Cleavage on the (010) plane of IrSi (Pnma) (MnP-type structure, axes b < a < c, cut between atomic planes 1.63 Å apart, with Ir and Si outermost on both sides) was studied in DFT-r2SCAN (remark: r2SCAN probably overstates the clean faces' magnetism), where its tensile stress across the cleavage plane when rigidly opened by 1.05 Å equals 26.4 GPa, its tensile stress across the cleavage plane when rigidly opened by 1.4 Å equals 19.6 GPa, its tensile stress across the cleavage plane when rigidly opened by 1.9 Å equals 10.2 GPa, its tensile stress across the cleavage plane when rigidly opened by 2.6 Å equals 2.86 GPa and its tensile stress across the cleavage plane when rigidly opened by 3.6 Å equals 0.58 GPa.
Within DFT-r2SCAN, cleavage fracture on a (100) plane decorated with Zr_Ti substitutional defects in cubic NTi (Fm-3m) (2.79 Zr/nm² (1 per 4 in-plane primitive cells), charge-neutral cell, cleaved between planes 2.12 Å apart, Ti and N in the outermost layer of both faces) is found to have a tensile stress across the cleavage plane when rigidly opened by 2.2 Å of 2.35 GPa.
Cleavage fracture on a (110) plane decorated with Al_Ru substitutional defects in cubic AlRu (Pm-3m) (Al coverage 1.99 nm⁻², or 1 per 4 primitive cells of the plane, charge-neutral cell, cleaved across a 2.11 Å interplanar gap, both faces terminated by Ru and Al) was studied in DFT-r2SCAN (remark: r2SCAN probably overstates the clean faces' magnetism), where its tensile stress across the cleavage plane when rigidly opened by 2.2 Å equals 5.52 GPa.
Brittle cleavage parallel to the (10-10) crystallographic plane of hexagonal MoP (P-6m2) (WC structure, interlayer spacing of 1.87 Å at the cleavage plane before separation, one face P-terminated and the other Mo-terminated) was studied in DFT-r2SCAN (remark: r2SCAN probably overstates the clean faces' magnetism), where its tensile stress across the cleavage plane when rigidly opened by 1.05 Å equals 28.0 GPa, its tensile stress across the cleavage plane when rigidly opened by 1.4 Å equals 17.0 GPa, its tensile stress across the cleavage plane when rigidly opened by 1.9 Å equals 7.23 GPa, its tensile stress across the cleavage plane when rigidly opened by 2.6 Å equals 2.34 GPa and its tensile stress across the cleavage plane when rigidly opened by 3.6 Å equals 0.56 GPa.
Cleavage through a sheet of S on N sites in the (10-10) plane of TaN (P-6m2) (WC-type structure, 2.95 S per nm² or 1 per 4 primitive cells of the plane, neutral cell, cut between atomic planes 1.70 Å apart, with N outermost on one side and Ta on the other) was studied in DFT-r2SCAN (remark: r2SCAN probably overstates the clean faces' magnetism), where its tensile stress across the cleavage plane when rigidly opened by 2.2 Å equals 0.92 GPa.
Within DFT-r2SCAN, brittle cleavage parallel to the (001) crystallographic plane of orthorhombic PtSi (Pnma) (MnP-type cell with c > a > b, cleaved at a 0.98 Å layer spacing, leaving Si atoms topmost on each face) (remark: in r2SCAN the structure is unstable, or nearly so, even before it's strained) is found to have a tensile stress across the cleavage plane when rigidly opened by 1.05 Å of 18.4 GPa, a tensile stress across the cleavage plane when rigidly opened by 1.4 Å of 12.6 GPa, a tensile stress across the cleavage plane when rigidly opened by 1.9 Å of 6.29 GPa, a tensile stress across the cleavage plane when rigidly opened by 2.6 Å of 2.00 GPa and a tensile stress across the cleavage plane when rigidly opened by 3.6 Å of 0.56 GPa.
Within DFT-r2SCAN, brittle cleavage parallel to the (10-10) crystallographic plane of hexagonal BeO (P6_3mc) (B4 structure, cut through a 1.56 Å interplanar gap, each side ending in Be and O atoms) is found to have a tensile stress across the cleavage plane when rigidly opened by 1.05 Å of 22.6 GPa, a tensile stress across the cleavage plane when rigidly opened by 1.4 Å of 13.5 GPa, a tensile stress across the cleavage plane when rigidly opened by 1.9 Å of 6.54 GPa, a tensile stress across the cleavage plane when rigidly opened by 2.6 Å of 2.32 GPa and a tensile stress across the cleavage plane when rigidly opened by 3.6 Å of 0.54 GPa.
Brittle cleavage parallel to the (10-10) crystallographic plane of hexagonal Mg (P6_3/mmc) (cut across the 1.83 Å interlayer gap) was studied in DFT-r2SCAN, where its tensile stress across the cleavage plane when rigidly opened by 0.15 Å equals 3.66 GPa, its tensile stress across the cleavage plane when rigidly opened by 0.3 Å equals 6.03 GPa, its tensile stress across the cleavage plane when rigidly opened by 0.45 Å equals 7.44 GPa, its tensile stress across the cleavage plane when rigidly opened by 0.6 Å equals 8.11 GPa, its tensile stress across the cleavage plane when rigidly opened by 0.7 Å equals 8.22 GPa and its tensile stress across the cleavage plane when rigidly opened by 0.8 Å equals 8.12 GPa.
Brittle cleavage parallel to the (001) crystallographic plane of tetragonal AsNb (I4_1md) (NbAs structure, interlayer spacing of 1.97 Å at the cleavage plane before separation, one face Nb-terminated and the other As-terminated) was studied in DFT-r2SCAN (remark: r2SCAN probably overstates the clean faces' magnetism), where its tensile stress across the cleavage plane when rigidly opened by 1.4 Å equals 14.5 GPa, its tensile stress across the cleavage plane when rigidly opened by 1.9 Å equals 7.45 GPa, its tensile stress across the cleavage plane when rigidly opened by 2.6 Å equals 2.59 GPa and its tensile stress across the cleavage plane when rigidly opened by 3.6 Å equals 0.64 GPa.
Cleavage on the (100) plane of Ti2N (P42/mnm) (anti-rutile-type structure, cut between atomic planes 0.46 Å apart, with Ti outermost on both sides) was studied in DFT-r2SCAN (remark: r2SCAN probably overstates the clean faces' magnetism), where its tensile stress across the cleavage plane when rigidly opened by 1.4 Å equals 19.1 GPa, its tensile stress across the cleavage plane when rigidly opened by 1.9 Å equals 11.6 GPa, its tensile stress across the cleavage plane when rigidly opened by 2.6 Å equals 8.31 GPa and its tensile stress across the cleavage plane when rigidly opened by 3.6 Å equals 4.39 GPa.
Cleavage fracture on a (100) plane decorated with Ca_Mo substitutional defects in cubic Mo (Im-3m) (Γ_Ca = 2.52 nm⁻² (1 per 4 primitive 2D cells), cell charge q = 0, cleaved between atomic planes spaced by 1.58 Å) was studied in DFT-r2SCAN (remark: r2SCAN probably overstates the clean faces' magnetism), where its tensile stress across the cleavage plane when rigidly opened by 0.25 Å equals 25.6 GPa, its tensile stress across the cleavage plane when rigidly opened by 0.45 Å equals 33.2 GPa, its tensile stress across the cleavage plane when rigidly opened by 0.65 Å equals 34.8 GPa, its tensile stress across the cleavage plane when rigidly opened by 0.9 Å equals 32.0 GPa, its tensile stress across the cleavage plane when rigidly opened by 1.4 Å equals 21.8 GPa and its tensile stress across the cleavage plane when rigidly opened by 2.2 Å equals 10.7 GPa.
Within DFT-PBEsol, cleavage fracture on a (100) plane decorated with Sb_Fe substitutional defects in cubic Fe (Im-3m) (Γ_Sb = 3.22 nm⁻² (1 per 4 primitive 2D cells), cell charge q = 0, cleaved between atomic planes spaced by 1.39 Å) is found to have a tensile stress across the cleavage plane when rigidly opened by 0.25 Å of 24.0 GPa, a tensile stress across the cleavage plane when rigidly opened by 0.45 Å of 31.8 GPa, a tensile stress across the cleavage plane when rigidly opened by 0.59 Å of 33.2 GPa, a tensile stress across the cleavage plane when rigidly opened by 0.65 Å of 33.1 GPa, a tensile stress across the cleavage plane when rigidly opened by 0.9 Å of 27.8 GPa and a tensile stress across the cleavage plane when rigidly opened by 1.4 Å of 17.3 GPa.